Simulation summary

With SevenNet-0 (machine-learned potential), we obtain for monoclinic HfZrTiNi4As4 (space group Pm) a polycrystalline shear modulus in the Voigt-Reuss-Hill approximation of 37.54 GPa, a modulus of elasticity (Hill average) of 102.4 GPa, a Poisson's ratio (Hill) of 0.364, a longitudinal wave speed cL in a polycrystal of 4.638 km/s, a shear sound speed (polycrystalline) of 2.145 km/s and a θD from elastic constants of 286.9 K. With PET-MAD-S 1.6 (machine-learned potential), we obtain for trigonal ordered Sn1.5Si5.5C (space group P3m1) a polycrystalline shear modulus in the Voigt-Reuss-Hill approximation of 46.92 GPa, a modulus of elasticity (Hill average) of 119.2 GPa, an elastic stiffness constant C11 of 141.6 GPa, an elastic stiffness constant C12 of 53.90 GPa, an elastic stiffness constant C13 of 46.54 GPa and an elastic stiffness constant C33 of 211.0 GPa. With PBEsol, we obtain for triclinic Na4In4As3P (space group P1) a polycrystalline shear modulus in the Voigt-Reuss-Hill approximation of 13.66 GPa, a modulus of elasticity (Hill average) of 35.74 GPa, a highest zone-center phonon frequency of the computed cell of 261.2 cm-1, an energy relative to the composition-weighted average of NaInP and NaInAs in their C2/m forms of 1.002 meV per atom, a Poisson's ratio (Hill) of 0.308 and a longitudinal wave speed cL in a polycrystal of 3.395 km/s. Calculations on double perovskite La2ZnPtO6 with MACE-MPA-0+D3(BJ) (machine-learned potential) yield a polycrystalline shear modulus in the Voigt-Reuss-Hill approximation of 46.39 GPa, a modulus of elasticity (Hill average) of 126.2 GPa, a Poisson's ratio (Hill) of 0.360, a longitudinal wave speed cL in a polycrystal of 5.072 km/s, a shear sound speed (polycrystalline) of 2.373 km/s and a θD from elastic constants of 340.2 K. Calculations on orthorhombic NiPd7Cu2 (space group Amm2) with MACE-MPA-0 (machine-learned potential) yield a polycrystalline shear modulus in the Voigt-Reuss-Hill approximation of 53.04 GPa, a modulus of elasticity (Hill average) of 142.0 GPa, a highest zone-center phonon frequency of the computed cell of 204.6 cm-1, an energy relative to the composition-weighted average of Pd4Cu and Ni4Cu in their I4/mmm forms of 7.919 meV per atom, a Poisson's ratio (Hill) of 0.339 and a longitudinal wave speed cL in a polycrystal of 4.505 km/s. Calculations on ScNi2Ge2 (space group I4/mmm) with SevenNet-l3i5 (machine-learned potential) yield a polycrystalline shear modulus in the Voigt-Reuss-Hill approximation of 23.46 GPa, a modulus of elasticity (Hill average) of 65.93 GPa, an elastic stiffness constant C11 of 127.3 GPa, an elastic stiffness constant C12 of 99.34 GPa, an elastic stiffness constant C13 of 110.7 GPa and an elastic stiffness constant C33 of 173.3 GPa. Calculations on orthorhombic ordered ZnSe0.125Te0.875 (space group Pmm2) with PET-OMat-S (machine-learned potential) yield a polycrystalline shear modulus in the Voigt-Reuss-Hill approximation of 20.84 GPa, a modulus of elasticity (Hill average) of 53.96 GPa, a Poisson's ratio (Hill) of 0.295, a longitudinal wave speed cL in a polycrystal of 3.646 km/s, a shear sound speed (polycrystalline) of 1.966 km/s and a θD from elastic constants of 213.2 K. With MACE-MPA-0+D3(BJ) (machine-learned potential), we obtain for monoclinic VSeSH (space group Pm) a polycrystalline shear modulus in the Voigt-Reuss-Hill approximation of 23.80 GPa, a modulus of elasticity (Hill average) of 60.25 GPa, a highest zone-center phonon frequency of the computed cell of 1237 cm-1, an energy relative to the composition-weighted average of VSe2H and VS2H in their R3m forms of 0.756 meV per atom and a Poisson's ratio (Hill) of 0.266.